Calculated properties

Ba2PdSe (space group R-3m)
functional: LDA
elastic modulus C13: 33.69 GPa
elastic modulus C33: 58.94 GPa
elastic modulus C44: 26.58 GPa
Hill-averaged Poisson ratio: 0.316
longitudinal sound velocity v_l (polycrystalline): 3.316 km/s
v_t (polycrystal): 1.719 km/s

kesterite Cu2ZnGeS4 (space group I-4)
functional: r2SCAN
elastic modulus C13: 67.93 GPa
elastic modulus C33: 114.8 GPa
elastic modulus C44: 51.76 GPa
Hill-averaged Poisson ratio: 0.303
longitudinal sound velocity v_l (polycrystalline): 5.496 km/s
v_t (polycrystal): 2.923 km/s

Ba2CoAl (space group R3m)
functional: r2SCAN
elastic modulus C13: 4.52 GPa
elastic modulus C33: 24.94 GPa
elastic modulus C44: 1.24 GPa
Hill-averaged Poisson ratio: 0.396
longitudinal sound velocity v_l (polycrystalline): 2.250 km/s
v_t (polycrystal): 0.934 km/s

MgY2 (space group I4/mmm), with the lattice vectors of MgLa2
functional: r2SCAN
elastic modulus C13: 21.48 GPa
elastic modulus C33: 38.90 GPa
elastic modulus C44: 32.11 GPa
Hill-averaged Poisson ratio: 0.211
longitudinal sound velocity v_l (polycrystalline): 3.967 km/s
v_t (polycrystal): 2.401 km/s

ordered Fe3Ga0.5In0.5 (space group P4/mmm)
functional: PBEsol
elastic modulus C13: 163.8 GPa
elastic modulus C33: 212.0 GPa
elastic modulus C44: 128.1 GPa
largest local spin magnetic moment μ_spin: 2.434 μB
Hill-averaged Poisson ratio: 0.330

VRh2 (space group I4/mmm)
functional: PBEsol
elastic modulus C13: 210.2 GPa
elastic modulus C33: 386.2 GPa
elastic modulus C44: 138.7 GPa
Hill-averaged Poisson ratio: 0.322
longitudinal sound velocity v_l (polycrystalline): 6.152 km/s
v_t (polycrystal): 3.154 km/s

CdMnSi (space group P4/nmm)
functional: PBEsol
remark: not the ground state
elastic modulus C13: 72.10 GPa
elastic modulus C33: 214.6 GPa
elastic modulus C44: 31.31 GPa
largest local spin magnetic moment μ_spin: 1.754 μB
Hill-averaged Poisson ratio: 0.327
longitudinal sound velocity v_l (polycrystalline): 5.047 km/s

Mn3Ag2 (space group I4/mmm)
functional: r2SCAN
elastic modulus C13: 66.47 GPa
elastic modulus C33: 99.91 GPa
elastic modulus C44: 56.19 GPa
largest local spin magnetic moment μ_spin: 4.035 μB
Hill-averaged Poisson ratio: 0.311
longitudinal sound velocity v_l (polycrystalline): 4.111 km/s